Computed values

ordered Zr0.5Ti0.5PtSe3Te (Cm, No. 8) / PET-OMat-S (machine-learned potential) (remark: doubtful: it includes the strain energy of another functional's geometry) / energy of mixing from ZrPtSe3Te and TiPtSe3Te in the P3m1 structure 2.657 meV/atom